Cs2KHS2O8 (space group C2/m), on the lattice of Cs2KHSe2O8 by HSE06 => theoretical E$_{g}$ (direct) 6.741 eV
NbRh (space group Cmmm) by RPA@r2SCAN => heat of formation -0.41 eV per atom
O$_{8}$PbRb$_{2}$Se$_{2}$ (space group R-3m) by OFR2 => m$_{e}$* 0.61 m_e
S$_{6}$Sn$_{2}$Ti (space group P-31m) by r2SCAN+rVV10 => m$_{e}$* 0.54 m_e
O$_{2}$Pu$_{2}$Se (space group P-3m1) by HSE06 => net spin moment 2.00 μB/atom
HfZrI4Cl2 (space group C2), -1% biaxial strain in the (001) plane by LDA => volume 31.6 Å³ per atom
CdHgTe$_{8}$Zn$_{6}$ (space group Cm), -1.5% axial strain in the [010] direction by Stillinger-Weber (force field) => volume 29.5 Å³ per atom
MoWIr6Ge8 (space group R3) by MACE-MPA-0 (machine-learned potential) => elastic stiffness constant C$_{44}$ 36.02 GPa, ν$_{H}$ 0.274, speed of sound (longitudinal, polycrystalline) 2.846 km/s, shear sound speed (polycrystalline) 1.589 km/s, θ$_{D}$^el 213.0 K